Formula; Symmetry; Method; Remark; Binding energy of the lowest direct exciton [eV]; Refractive index at 589 nm with excitons; experimental value
HfThCl8; I-4m2; HSE06+BSE; doubtful; 0.811; 2.172; -
cristobalite-type AlPO4; I-4; HSE06+BSE; -; 1.547; 1.547; AlPO4 (berlinite): refractive index 1.529 (at 589 nm, single tabulated index)